Computed values

scalar-relativistic r2SCAN predicts that a pair of neutral Al and Ir atoms in vacuum (lowest electronic state found) has a highest occupied orbital energy (1.2 Å apart) of -4.48 eV, a highest occupied orbital energy (1.3 Å apart) of -4.70 eV, a highest occupied orbital energy (1.4 Å apart) of -4.40 eV, a highest occupied orbital energy (1.5 Å apart) of -3.95 eV, a highest occupied orbital energy (1.6 Å apart) of -4.71 eV and a highest occupied orbital energy (1.8 Å apart) of -5.03 eV.

r2SCAN+rVV10 predicts that a free-standing HfO2 slab (parent phase: tetragonal P42/nmc, orientation: (110), cation layers: 8) (indexed on a 3.6 × 3.6 × 5.2 Å cell, with 2 × (O replaced by 2 F) on each face per 26 Å² cell) (remark: not checked against measurements; it may have no barrier to the lower form; only metastable) has an effective coordination number in cation layer 7 (counted from the face with the higher vacuum level) of 6.6 and an effective coordination number in cation layer 8 (counted from the face with the higher vacuum level) of 6.9.